Formula & Symmetry & System & Method & Remark & Result \\
\hline
a shorted capacitor of tetragonal (P42/nmc) HfO2 (100) between Si-ended CoSi2(001) electrodes & - & 8 cation planes thick, clamped to the polar phase's lattice, pseudocubic indices, fourfold axis in the plane along the polar phase's long axis, fluorite-type CoSi2 strained to fit the film, abrupt single-domain model & HSE06 band edges on the r2SCAN+rVV10 line-up & this method missed its lab check; the electrode is strained by up to 5.6%; the film's middle turned polar & (φn,top + φn,bottom)/2 2.40 eV; hole Schottky barrier φp (top and bottom interface average) 3.65 eV \\
amorphous-phase InGaZnO4 & - & Ga atom (bonded to 5 O; to 4 O without the defect; 2.59 Å from the defect) at an O vacancy holding one H (charge -1; as H on metal; the missing O was bonded to 1 In, 1 Ga and 1 Zn; nearest metals In at 1.5 Å, Ga at 1.6 Å, Ga at 2.6 Å, Ga at 3.5 Å and Ga at 3.6 Å) & r2SCAN & not checked against measurements; a learned potential made the glass; the structure isn't a minimum in HSE06; metals trap two of the electrons, and in HSE06 such forms are almost never as stable as charge +1; without the cell's charged background, about 0.2 eV higher per unit of positive charge; with the core hole its sign may differ & Ga 1s BE shift (initial state only) vs. mean Ga BE of the defect-free film -0.09 eV; initial-state contribution to the Ga 1s binding energy shift, referenced to the same atom with no defect present -0.17 eV \\
the transition state of the gas-phase silylation Rh(CH2CHCH2)(CO)2 + Si2H6 → Rh(SiH3)(CO)2 + SiH3CH2CHCH2 & - & singlet path, step 1 of 2 & ωB97X-D3(BJ) & - & imaginary frequency magnitude 162 cm-1; bond length d_Rh–Si of the additional bond between the two reacting species 2.90 angstrom; Mayer bond order for the additional inter-reactant Rh-Si bond 0.19; Hirshfeld group charge Q of the atoms originating from the first reactant 0.12 e \\
reaction MoCp2* → Mo(Cp)* + (Cp)* on Mo/N-terminated β-Mo2N(001) & - & - & r2SCAN+rVV10//rev-vdW-DF2 & the same calculation in rev-vdW-DF2 missed its lab check & forward activation barrier from the adsorbed reactant 0.58 eV \\
β-Si3N4(0001) with 6.0 surface NH2 and 6.0 surface NH species per square nanometre & - & reaction N-AlMeCl* + NH3 → N-AlCl(NH2)* + CH4 (co-reactant's ligand exchange; following N-H* + AlMe2Cl → N-AlMeCl* + CH4; the grafted Al is bonded to one N and two NH2 of the surface), surface supercell of 1.50 nm² & rev-vdW-DF2//r2SCAN+rVV10 & not checked against measurements & adsorption energy before reaction (negative if bound) -0.37 eV; energy of reaction between isolated reactants and isolated products -0.98 eV; E(adsorbed products) − E(separated reactants), before desorption -1.13 eV; product desorption energy 0.15 eV \\
wurtzite ZnO & P63mc & Mg migration by the interstitial mechanism, path: the lowest for long-range travel within one plane, charge +2 & r2SCAN & a rival form or path lies close; not checked against measurements & activation volume for migration (positive when the barrier increases with pressure) 2.0 Å3; strain derivative of the migration barrier for biaxial strain in the (001) plane (tensile positive) -4 meV/%; (∂Em/∂ε)_min over orientations, uniaxial stress along [100], tension positive -16 meV/%; max. dE_m/dε over orientations (uniaxial stress ∥ [100], tensile ε > 0) 16 meV/% \\
the reaction Mo(CO)(NO)* → Mo(NO)* + CO* on Mo(321) & - & - & RPBE//rev-vdW-DF2 & this method puts whole depositions too far uphill; a ligand is bound by another atom than usual & reaction energy at infinite separation of the adsorbed species 0.53 eV \\
clean (0001) face of Al2O3 in the alpha phase & - & surface Al atom (bonded to 3 O, and to C of the adsorbate; 0.5 Å above the adsorbate-free surface's top heavy atom) beside reacted ZrCp(NMe2)3 (split into C6H18N3Zr (on Al and O) and C5H5 (on Al)), surface concentration Γ = 0.73 nm⁻² & HSE06 ΔSCF on r2SCAN+rVV10 geometries & its lab check passed, but had no case like this; other products may be lower & ΔBE(Al 2p3/2) vs. the substrate peak -1.23 eV \\
vacuum-separated Hf0.5Zr0.5O2 (010) slab containing 6 cation planes and constructed from the non-centrosymmetric orthorhombic structure (space group Pca2_1) & - & polar axis [001], Hf planes alternating with Zr planes, O → 2 F substitution at a coverage of 2 per 27 Å² on each surface & HSE06 on r2SCAN+rVV10 geometries & not checked against measurements; it may have no barrier to the lower form; only metastable; the k-mesh can miss a band edge & electron affinity measured from the bulk EC to the mean of the two surface vacuum levels 2.82 eV \\
the reaction cyclo[C(CH2CH3)(O)CHCHCHCH]* → (EtCp)* + O* on Rh(211) & - & - & harmonic transition-state theory on optB88-vdW//rev-vdW-DF2 & the same calculation in rev-vdW-DF2 missed its lab check on barriers & log10(kf/s⁻¹) at 200 °C 8.8; log10(kf/s⁻¹) at 300 °C 9.6; log10(kf/s⁻¹) at 400 °C 10.1; common logarithm of the rate constant of the back reaction in s⁻¹ per site, at 300 °C and unit coverages -0.3 \\
adsorbed N2 on hydroxylated anatase-TiO2(001), 4.7 terminal OH/nm² & - & molecularly adsorbed at 0.78 per nm² & r2SCAN+rVV10 & not checked against measurements; the real surface's reconstruction is left out & electronic adsorption energy ΔE_ads, exothermic negative -0.18 eV \\
clean W(110) surface & - & reaction HfCl4 → HfCl3* + Cl* at a full inhibitor layer of trichloro(propyl)silane (bound by Si(nPr)Cl3 → SiC3H7* + 3 Cl*; 1.3 per nm²), supercell area of 1.48 nm² & optB88-vdW//r2SCAN+rVV10 & not checked against measurements; from a constrained structure, not a true saddle; the inhibitors move aside, over an unknown barrier & transition-state energy relative to the separated reactants -1.41 eV; shift of the transition-state energy by the inhibitor, inhibited less uninhibited surface, each at its best site 1.03 eV \\
zinc-blende indium monophosphide & - & Pd_i defect & r2SCAN+rVV10 & - & Bader charge of the Pd atom in charge state +1 -0.19 e; Bader charge of the Pd atom in charge state 0 -0.26 e \\
[In(H2O)6]³⁺(aq) + C2H4NO2⁻(aq) ⇌ [In(C2H4NO2)(H2O)4]²⁺(aq) + 2 H2O & - & ligand, in any protonation state: acetohydroxamate & ωB97M-V/SMD//B3LYP-D4 with no outer waters & this method missed its lab check; the method's mean absolute error on like measurements is 8.1 log units & log10 of the association constant at 25 °C 23.3; standard-state reaction Gibbs free energy (25 °C) -132.9 kJ/mol \\
interstitial H in a stack of monoclinic HfO2(010) between W(110) electrodes with 5.6 more O per nm² & - & 1.3 Å from the electrode's outer plane at interface 1, 9.4×10¹³ per cm² & r2SCAN & one site in one model; only its sign was checked against measurements & electron barrier shift (positive for an increase in effective work function) -0.02 eV \\
As substituting for Si at the coincidence interface of C54 TiSi2(001) with Ta-terminated WC-type TaN(0001) & - & 1 solute per 1.38 nm², 7:19 surface-cell coincidence, twist 4.2°, TaN strain -1.2% and -1.8%, axes set so that a < b < c & PBEsol & not checked against measurements; an idealized interface, with no sites tried inside the TaN & energy of the solute at its most stable segregation site minus that on a substitutional site in bulk TiSi2 -0.35 eV \\